Computed values

We ran PBE0-D3(BJ) on the gas-phase reaction In(SiH3)3 → In(SiH3)2 + SiH3 and found that its r(In-Si), leaving ligand, reactant geometry is 2.586 angstrom, its total WMBO to the leaving ligand is 0.95, its relaxed bond force constant k_relaxed for the bond that dissociates is 114 N/m, its sum of Bader atomic charges over the leaving ligand in the reactant is -0.15 e and its unrelaxed electronic dissociation energy is 257 kJ/mol.